Calculated properties

PH3 adsorbed on GaAs(100)-(2×2), ending in As-S pairs, coverage 0.78 per nm², intact by RPBE-D3//r2SCAN+rVV10 (remark: not checked against measurements; a bond of the surface opens) -> E_slab+ads − E_slab − E_ads,free -0.28 eV
NiCl2 adsorbed on Ni/Si-terminated NiSi(111) precovered with 3.5 N(CH3)2 per nm², 1.16 nm² cell by r2SCAN+rVV10//rev-vdW-DF2 (remark: the same calculation in rev-vdW-DF2 missed its lab check on clean surfaces; the layer rearranges into a higher form than its reference, and a lower one may exist; it may split as it lands) -> chemisorption or physisorption energy (negative if bound) -3.25 eV, change in E_ads with respect to the pristine surface (positive = less strongly bound) 0.81 eV